{"formula": "bare ruthenium(0001)", "case": "H2O adsorbed on a full inhibitor layer of benzaldehyde (bound by benzaldehyde → C7H5O* + ½ H2; 2.5 per nm²), 1.57 nm² surface unit cell", "xc": "r2SCAN+rVV10", "remark": "this method missed its lab check on layers' densities and losses; includes a rearrangement of the surface", "non-dissociative adsorption energy (negative if bound) [eV]": -0.74}
{"formula": "NbAs", "sg": "I41md", "xc": "PBEsol + non-self-consistent spin-orbit coupling on rescaled r2SCAN geometries", "remark": "not checked against measurements", "bulk ballistic G/A along [100] (T = 300 K) [×10¹⁵ S/m²]": 0.0464}
{"formula": "O⁻ formation from gaseous ScO(OH) by electron-induced ion-pair dissociation, leaving Sc(OH)⁺", "xc": "ωB97M-V//ωB97X-D3(BJ)", "remark": "not checked against measurements; unsure, as CCSD(T) disagrees", "0 K thermochemical threshold energy [eV]": 11.23}
{"formula": "dissociation of an isolated InHBr2 molecule into InHBr and Br⁻ upon capture of a free electron", "xc": "CCSD(T)//ωB97X-D3(BJ)", "remark": "not checked against measurements", "0 K thermochemical threshold energy [eV]": 0.13}
{"formula": "4H-SiC:As (P63mc, [As] = 3.0×10²¹ cm⁻³, 6.25% of Si sites)", "case": "periodic neutral impurity centers of 3m symmetry, pseudo-cubic site with a first shell of 4 C, pristine r2SCAN lattice vectors, non-SOC calculation", "xc": "r2SCAN", "remark": "the same calculation in HSE06 missed its lab check; another form is close in energy, and other methods may prefer it; the Fermi level is uncertain", "EF relative to the VB edge [eV]": 2.949}
{"formula": "gas-phase ion-pair formation e⁻ + Mo(tBu)Cl5 → Mo(tBu)Cl4⁺ (as loosely held pieces) + Cl⁻ + e⁻", "xc": "B2GP-PLYP-D3(BJ)//ωB97X-D3(BJ)", "remark": "not checked against measurements; the neutral has a lower form", "0 K thermochemical threshold energy [eV]": 5.33}
{"formula": "bare TiN(100)", "case": "reaction SiMe3(NHSiMe3) → hmds* + H* (by N-H scission, with the H going to the surface's N; SiMe3(NHSiMe3) = hexamethyldisilazane), 1.16 nm² cell", "xc": "rev-vdW-DF2//r2SCAN+rVV10", "remark": "r2SCAN+rVV10 missed its lab check on barriers", "surface reaction barrier starting from the adsorbed state [eV]": 0.93, "ΔETS (vs. separated reactants) [eV]": 0.16}
{"formula": "bare, unpassivated (-111) surface of the monoclinic polymorph of HfO2", "case": "surface Hf atom (bonded to 6 O, and to O of the adsorbate; 1.3 Å below the adsorbate-free surface's top heavy atom) beside intact adsorbed CO2, at a coverage of 0.76/nm²", "xc": "HSE06 ΔSCF on r2SCAN+rVV10 geometries", "remark": "its lab check passed, but had no case like this; less sure for a transition metal in a compound", "Hf 4f7/2 CLS relative to the substrate component [eV]": 0.14}
{"formula": "fluorine incorporated in place of oxygen in an amorphous In-Ga-O network (In-to-Ga ratio of 1 to 1)", "case": "oxygen site, original nearest neighbors: Ga 1.83 Å, In 2.09 Å, In 2.10 Å", "xc": "HSE06", "remark": "a learned potential made the glass; not checked against measurements; one site in one model; the ion has left its site, so it's more like an interstitial near a neutral vacancy", "(+/-) charge transition level below the CBM [eV]": -0.64}
{"formula": "slab model of the orthorhombic Pbcn ZrO2 (111) surface (free-standing, 3 cation layers)", "case": "Miller indices referred to a 5.0 × 5.6 × 5.2 Å cell, clean surface", "xc": "one-shot HSE06 on r2SCAN+rVV10 orbitals and geometries", "remark": "not checked against measurements", "polymorph energy of the bulk from which the slab was cut, measured from the monoclinic (P21/c) bulk [meV per cation]": 108.6}
{"formula": "H-covered Si(110)", "case": "reaction Ga(CH3)3(g) + H* → Ga(CH3)2* + CH4(g) (exchange with a surface group; the two bonds swap partners) at a surface Si atom, 1.25 nm² cell", "xc": "transition-state theory on rev-vdW-DF2//r2SCAN+rVV10", "remark": "not checked against measurements", "base-10 logarithm of the forward reaction rate constant (s⁻¹) from the adsorbed complex at 800 °C": 6.2, "base-10 logarithm of the forward reaction rate constant (s⁻¹) from the adsorbed complex at 1000 °C": 7.1}
{"formula": "polar orthorhombic (Pca21) ZrO2 with La on 6.25% of the cation sites and Nb on 6.25% of the cation sites", "case": "(001) film at -2% biaxial strain, one quasi-random Zr28La2Nb2O64 cell", "xc": "r2SCAN+rVV10", "average Bader charge of La [e]": 2.14, "average Bader charge of Zr [e]": 2.68, "average Bader charge of Nb [e]": 2.88, "average Bader charge of O [e]": -1.33}
{"formula": "interstitial H near a-SiO2 on a-InGaZnO4, model 2", "case": "amorphous InGaZnO4 layer, 3.1 Å away from interface 1, bonded to 1 oxygen when the charge is +1 and to 1 zinc when it is -1, Fermi level at the top of the valence band of amorphous InGaZnO4, with respect to H2 molecules", "xc": "HSE06", "remark": "one site in one model; its depth differs with its charge; not checked against measurements", "formation energy for a defect charge of -1 [eV]": 3.88}
{"formula": "N interstitial at the coincidence-lattice interface between Al3Sc(111) and Ru(0001)", "case": "one solute atom per 0.87 nm², with Ru strained 2.7% and 2.7% to fit a 3:13 surface-cell match at 16.1° rotation", "xc": "r2SCAN", "remark": "not checked against measurements; an idealized interface, with no sites tried inside the Ru", "most negative segregation energy from an interstitial site in bulk Al3Sc (negative if segregation is favoured) [eV]": -0.69}
{"formula": "As2Se3", "sg": "C2/m", "case": "P on As's site, on the 4i site with 3 Se neighbours at a mean 2.47 Å, in the growth that favours it most, with chemical potentials relative to the elements of -0.14 eV for P and -0.28 eV for As", "xc": "r2SCAN+rVV10 with HSE06 band edges", "remark": "not checked against measurements", "defect formation energy at the valence band maximum (q = 0) [eV]": 0.20, "defect formation energy at the valence band maximum (q = -2) [eV]": 1.99, "defect formation energy at the valence band maximum (q = -3) [eV]": 3.48, "defect formation energy at the valence band maximum (q = -4) [eV]": 3.90, "E_form (EF at midgap) [eV]": 0.20}
{"formula": "an O vacancy in a stack of amorphous HfO2 between TaN(001) electrodes", "case": "3.7 Å from the electrode's outer plane at interface 2, in the amorphous HfO2, at a site bonded to 3 Hf, 8.0×10¹³ per cm²", "xc": "LAK", "remark": "one site in one model; not checked against measurements", "defect formation energy, EF set by the metal electrode, μ from the total energy of the O2 molecule [eV]": 6.22, "oxygen scavenging energy of this site, with the O ending as an interstitial in the electrode interior (negative = favorable) [eV]": 5.11, "E_scav(O), this site → pre-existing V_N in the electrode (negative = exothermic) [eV]": 4.83, "reaction energy for moving this site's oxygen atom to the nearer interface (negative = exothermic) [eV]": 2.51}
{"formula": "AlOF in the amorphous phase", "case": "reaction Al* + F* + HCOOH(g) → Al(HCOO)* + HF(g) at a top Al atom (originally bonded to 4 F and 2 O), rebuilt surface geometry, in-plane cell area 1.39 nm²", "xc": "rev-vdW-DF2//r2SCAN+rVV10", "remark": "not checked against measurements; one site of one small amorphous model", "energy change on ligand uptake [eV]": -0.74}
{"formula": "gaseous CF2CF2CN", "xc": "ωB97M-V//ωB97X-D3(BJ)", "remark": "not checked against measurements", "adiabatic ionization energy [eV]": 9.31}
{"formula": "gas-phase fragmentation of the WO(OH)2⁻ anion to WO(OH)⁻ and neutral OH", "xc": "ωB97M-V//ωB97X-D3(BJ)", "remark": "not checked against measurements; a ground state's spin is unsure", "dissociation energy at 0 K [eV]": 4.66}
{"formula": "Al-terminated C15 Al2Sc(111) with a flat, clean surface", "case": "termination with the outermost layer 1.64 Å above the (Sc) layer beneath it, primitive surface unit cell", "xc": "r2SCAN", "Δd12 [%]": -10.5}
{"formula": "O_S in free-standing monolayer 2H-MoS2 under 4% biaxial tensile strain", "xc": "r2SCAN+rVV10", "favored charge state with the Fermi energy at the gap centre [e]": 0.00}
{"formula": "a-In–Ga–Zn–O with cation ratio In:Ga:Zn = 1:2:1", "case": "metal with a share of the trapped electrons at an O vacancy holding one H (charge -1; with two electrons trapped on metals)", "xc": "HSE06 on r2SCAN geometries", "remark": "such values missed their lab check; a learned potential made the glass; some sites may ionize in a larger cell; some sites aren't minima in HSE06; some sites include a lasting rearrangement of the glass; most sites are probably less stable than at charge +1", "average absolute value of e²qQ/h (C_Q) for ⁷¹Ga at 8 such sites occupied by gallium [MHz]": 22.4, "min abs(C_Q) of ⁷¹Ga for 8 sites with Ga as that atom [MHz]": 9.2, "⁷¹Ga nuclear quadrupole coupling constant C_Q (largest absolute value, 8 sites with Ga in that position) [MHz]": 33.5, "standard deviation (1σ) of the magnitude of the ⁷¹Ga quadrupolar coupling constant C_Q over 8 sites where that atom is Ga [MHz]": 8.3}
{"formula": "bare W(110)", "case": "pyridine adsorbed, 1.13 nm² cell", "xc": "r2SCAN+rVV10", "minimum N(molecule)–W(surface) distance [angstrom]": 2.08, "minimum C(molecule)–W(surface) distance [angstrom]": 2.19, "largest relative N–C bond length change (elongation) in the adsorbed molecule [%]": 6, "net Bader charge of the adsorbed molecule [e]": -1.25}
{"formula": "sinoite (disilicon dinitride oxide)", "case": "substitutional cadmium impurity at the silicon site (Cd_Si)", "xc": "DD-RSH-CAM", "zero-phonon line energy E_ZPL for capture of an electron by the defect with charge -1 [eV]": 5.03, "lattice reorganization energy λ (e⁻ capture, initial q = -1) [eV]": 1.18, "average phonon energy ⟨ħω⟩ for electron trapping at a defect of charge -1 [meV]": 97, "HR factor S, lower limit (e⁻ capture, charge state -1)": 12.2, "classical NMP barrier (e⁻ capture, initial charge state -1) [eV]": 3.14, "emission maximum assuming radiative electron capture by a center of charge -1 [eV]": 3.85}
{"formula": "Ge_Se in free-standing puckered monolayer GeSe", "xc": "r2SCAN+rVV10", "remark": "the same atoms are lower as another defect; not checked against measurements", "formation energy when neutral (from diamond-structure Ge and solid Se) [eV]": 2.18, "E_f (q = 0, Ge-rich) [eV]": 2.01, "E_f (q = 0, Se-rich) [eV]": 2.35}
{"formula": "Ir(111) slab with a p(2×2) array of O adatoms in threefold fcc positions (¼ monolayer)", "case": "Cl atom (in ClSi; bonded to Si) of reacted SiH3Cl (split into ClSi (on Ir and O), 2 × H (on Ir) and OH (with O from the slab, with no bond to the surface)), at a coverage of 0.98/nm²", "xc": "RPBE ΔSCF on r2SCAN+rVV10 geometries", "remark": "its lab check passed, but had no case like this; other products may be lower", "Cl 2p3/2 binding energy (referenced to the Fermi level, calibrated to one measured line) [eV]": 198.80}
{"formula": "a-In–Ga–Zn–O with cation ratio In:Ga:Zn = 3:1:1", "case": "O atom (neighbours Zn at 1.92 Å (which has 4 O), Zn at 1.94 Å (4 O), Zn at 1.96 Å (4 O), In at 2.17 Å (6 O); 2.98 Å from the defect) at an O vacancy (charge 0; the missing O was bonded to 2 In and 2 Zn; nearest metals In at 1.7 Å, Zn at 2.1 Å, In at 2.2 Å, Zn at 2.6 Å and Ga at 3.2 Å)", "xc": "LAK ΔSCF on r2SCAN geometries", "remark": "not checked against measurements; a learned potential made the glass", "O 1s XPS binding energy shift vs. the mean over O atoms in the defect-free film [eV]": 0.09}
{"formula": "rutile-type TiO2 with 2 substitutional La on the Ti sublattice and 1 vacancy on the O sublattice per 8-formula-unit cell", "case": "lowest-energy config. found, stress σ = 0, s.g. P1", "xc": "PBEsol", "remark": "not checked against measurements; the rutile cell is probably only metastable; the rutile cell is partly reconstructed", "lowest optical phonon frequency ω(Γ) for the 23-atom cell with no LO-TO correction [1/cm]": 86, "max. optical phonon freq. at Γ (23-atom cell, no NAC) [1/cm]": 837}
{"formula": "Te–Ir pair (neutral atoms, isolated)", "case": "lowest state found, referenced to the free atoms", "xc": "scalar-relativistic PBE0", "remark": "not checked against measurements; lacks spin-orbit coupling, which matters here", "interaction energy at a separation of 2 Å [eV]": -1.012, "interaction energy at a separation of 2.2 Å [eV]": -3.154}
{"formula": "gas-phase reaction GaCl2(SMe) → GaCl2 + SMe", "xc": "CCSD(T)//PBE0-D3(BJ)", "remark": "not checked against measurements", "bond dissociation enthalpy (BDE) at 298 K [kJ/mol]": 323.0}
{"formula": "Ti adatom on free-standing 1L 1H-TaS2 with one V_Ta point defect", "case": "in its adsorbed configuration", "xc": "rev-vdW-DF2", "net Bader charge of Ti [e]": 1.64, "Hirshfeld magnetic moment of Ti [Bohr magnetons]": 0.00, "net spin moment [Bohr magnetons]": 0, "minimum Ti–S separation [angstrom]": 2.45, "minimum Ti–Ta separation [angstrom]": 3.38}
{"formula": "gaseous Cr(CO)5(N2)", "xc": "PBE0-D3(BJ)", "shortest Cr-C bond length (center to ligand) [angstrom]": 1.859, "d_max(Cr-C), center to ligand [angstrom]": 1.895, "d(Cr-N), centre to ligand [angstrom]": 1.973, "q(Cr) of the central atom, IAO [e]": 0.33, "Bader charge of the central Cr atom [e]": 1.19}